Simulation summary

LDA gives Ge₂NiPd₃Pt₂Si [#6] (remark: doubtful: it includes the strain energy of another functional's geometry) a Pd₃Pt₂NiGe₃–Pd₃Pt₂NiSi₃ mixing energy (Pm endmembers as reference) of 2.181 meV per atom.